First-principles data

Ba3 Pt4 Sb4 (011) in Immm, No. 71 was studied in r2SCAN+rVV10, where its work function equals 2.55 eV. Within r²SCAN, Mn1 Ni2 in P4/mmm, No. 123 is found to have a density of 8.37 g cm⁻³, a formation energy with respect to competing phases of 21 meV per atom, an E_coh of 4.39 eV/atom and a density of states at the Fermi energy of 0.47 per eV per atom. Rb2 S4 Zn3 in Ibam, No. 72 was studied in r²SCAN, where its density equals 3.80 g cm⁻³, its formation energy with respect to competing phases equals -24 meV per atom and its E_coh equals 3.11 eV/atom. Within r2SCAN+rVV10, K2CuSb in Cmcm is found to have a density of 3.46 g cm⁻³, a formation energy with respect to competing phases of 30 meV per atom and an E_coh of 2.58 eV/atom. Within r²SCAN, Nb2 Se1 in C2/m, No. 12 is found to have a density of 7.81 g cm⁻³, a formation energy with respect to competing phases of -21 meV per atom, an E_coh of 5.75 eV/atom and a density of states at the Fermi energy of 0.53 per eV per atom. Ru2 Sb1 Sc1 in Fm-3m, No. 225 was studied in r2SCAN+rVV10, where its elongation of the Wulff shape equals 1, its flatness of the Wulff polyhedron equals 1, its area-averaged γ of the equilibrium crystal shape (ECS) equals 2.179 J/m², its formation energy at a particle size of 5 nm equals -0.397 eV/atom and its sphericity (Wulff construction) equals 0.93. Within r²SCAN, Cs3Sb2Cl9 in Pnma is found to have a clamped-ion dielectric permittivity ε(∞) of 3.67. Ca2 Ge2 O10 Ti1 Zr1 (110) in P-1, No. 2 was studied in r²SCAN, where its ionization energy equals 6.84 eV. Within HSE, Pt4 S3 Se1 in P-4m2, No. 115 is found to have a computed energy band gap of 1.56 eV. Within r2SCAN+U, Li1 Mg6 Ni1 O8 in I4/mmm, No. 139 is found to have an E_form of -2.66 eV/atom. Within r²SCAN, H1 Hg4 O12 Zn8 in P1, No. 1 (spin-paired calculation) is found to have a density of 7.71 g cm⁻³, an E_coh of 3.11 eV/atom and a density of states at the Fermi energy of 0.065 per eV per atom. As1 K1 Zn1 in P4/nmm, No. 129 was studied in HSE, where its computed energy band gap equals 0.79 eV. Within r²SCAN, Bi2 Ge1 O5 in Cmc21, No. 36 is found to have a total magnetic moment per atom of 0.00 μB/atom. Within r2SCAN+rVV10, Ca3 Se1 Te2 in P-3m1, No. 164 is found to have a V/N of 29.8 A^3/atom. Within r²SCAN, Ge1 Hf2 Si3 in C2221, No. 20 is found to have a density of 8.68 g cm⁻³, a formation energy with respect to competing phases of 112 meV per atom, an E_coh of 5.56 eV/atom and a density of states at the Fermi energy of 0.29 per eV per atom. C15 CaPt2 in Fd-3m, No. 227 was studied in GGA-PBEsol, where its bulk modulus B equals 152 GPa.